First-principles data

Crystal  Symmetry  Functional  Result
Bi2O2S  C2/c  r2SCAN shifted to the HSE06 gap  refractive index at 589 nm (along b) 2.84; refractive index at 589 nm (at 26° from c) 3.16; refractive index at 589 nm (at 12° from a) 3.60
rhombohedral Pb$_{3}$MgBr$_{8}$  R-3m, rhombohedral  r2SCAN+rVV10 shifted to the HSE06 gap  refractive index at 589 nm (across c) 2.24; refractive index at 589 nm (along c) 2.13
tetragonal Zn$_{2}$SnSiAs$_{4}$  I-4, tetragonal  r2SCAN shifted to the HSE06 gap  refractive index at 589 nm (across c) 4.04; refractive index at 589 nm (along c) 4.10
triclinic LiPTeO$_{5}$  P-1, triclinic  r2SCAN shifted to the HSE06 gap  refractive index at 589 nm (at 36° from a) 1.77; refractive index at 589 nm (at 17° from b) 1.92; refractive index at 589 nm (at 63° from c) 1.93
monoclinic CsMn(SeO$_{4}$)$_{2}$  C2/m, monoclinic  r2SCAN shifted to the HSE06 gap  refractive index at 589 nm (nearly perpendicular to the bc plane) 1.71; refractive index at 589 nm (along b) 1.77; refractive index at 589 nm (at 10° from c) 1.77
Ba2PdCrO6  P-3m1  r2SCAN shifted to the HSE06 gap  refractive index at 589 nm (across c) 2.16; refractive index at 589 nm (along c) 2.58
orthorhombic C$_{12}$H$_{12}$N$_{2}$O$_{7}$  P2$_{1}$2$_{1}$2, orthorhombic  r2SCAN+rVV10 shifted to the HSE06 gap  refractive index at 589 nm (along a) 1.91; refractive index at 589 nm (along b) 1.90; refractive index at 589 nm (along c) 1.55
C3H14FGe2InN2O7  P-1  r2SCAN+rVV10 shifted to the HSE06 gap  refractive index at 589 nm (at 32° from b) 1.62; refractive index at 589 nm (at 25° from c) 1.63; refractive index at 589 nm (at 31° from a) 1.64
tetragonal ordered Ag$_{2}$Se$_{0.5}$S$_{0.5}$  P4mm, tetragonal  r2SCAN shifted to the HSE06 gap  refractive index at 589 nm (across c) 3.25; refractive index at 589 nm (along c) 2.85
antiferroelectric orthorhombic lead hafnate  -  r2SCAN shifted to the HSE06 gap  refractive index at 589 nm (along a) 2.37; refractive index at 589 nm (along b) 2.40; refractive index at 589 nm (along c) 2.39
GeH2I2  C2/m  r2SCAN+rVV10 shifted to the HSE06 gap  refractive index at 589 nm (along c) 2.49; refractive index at 589 nm (along b) 2.76; refractive index at 589 nm (perpendicular to the bc plane) 2.78
Rb2SiTeSeS  C2/m  r2SCAN+rVV10 shifted to the HSE06 gap  refractive index at 589 nm (along b) 1.96; refractive index at 589 nm (perpendicular to the ab plane) 2.11; refractive index at 589 nm (along a) 2.22